First-principles data

saddle point for the gas-phase TaH3Br2 + SiH4 → TaH4Br + SiH3Br ligand-exchange reaction, on the singlet potential energy surface | ωB97X-D3(BJ) | length of the developing silicon–bromine bond: 2.53 Å | Si–Br Mayer bond order (forming bond): 0.64
intermediate in the homogeneous gas-phase conversion of SiBr(NH2)3 and NH3 into Si(NH2)4 and HBr via protolysis, total spin 0, its only reacting bonds being the reactant-side H-N and the product-side Si-N | ωB97X-D3(BJ) | Si–Br distance (bond broken in the reaction): 3.54 Å | Mayer bond order (MBO) of the Si–Br bond cleaved during the reaction: 0.11 | H–N distance (bond broken in the reaction): 1.09 Å | Mayer bond order (MBO) of the H–N bond cleaved during the reaction: 0.77 | silicon–nitrogen distance for the bond that the reaction forms: 1.85 Å | Mayer bond order for the silicon–nitrogen bond established in the course of the reaction: 0.81
intermediate in the aqueous cleavage of the Si-Br bond of Si(SiH3)3-Br (a cluster model of silicon after a halogen's etch) by acid hydrolysis with H3O⁺, 6 further explicit waters, etchant at 1 mol/L, associative path; at this point: adduct | B3LYP-D4/C-PCM | Si-Br bond distance (bond to the leaving group): 2.855 Å | new-bond length d(Si–O): 1.851 Å | angle θ between the newly formed bond and the bond to the leaving group (LG): 178 °
complex formed between MoO2Br2 and Si(NH2)4 in the gas phase before they react to yield MoO2(NH2)Br and SiBr(NH2)3, singlet; second reactant: a molecular model of an amino group; surface modeled: silicon nitride | ωB97X-D3(BJ) | silicon–bromine distance for the bond that the reaction forms: 3.50 Å | Mayer bond order for the silicon–bromine bond established in the course of the reaction: 0.04